{"compound": "Bi2MoO6", "space_group": "Pca21", "method": "r²SCAN shifted to the HSE06 gap", "refractive index in the long-wavelength limit": 2.39, "optical permittivity ε_opt": 5.72, "refractive index at 589 nm": 2.49, "static electronic birefringence": 0.090, "589 nm birefringence": 0.115, "Abbe coefficient": 18}
{"compound": "Cs3(SeO4)2", "space_group": "C2", "method": "r²SCAN shifted to the HSE06 gap", "refractive index in the long-wavelength limit": 1.79, "optical permittivity ε_opt": 3.20, "refractive index at 589 nm": 2.52, "static electronic birefringence": 0.394, "589 nm birefringence": 1.956, "absorption threshold for vertical transitions at α = 1 μm⁻¹ [eV]": 2.17}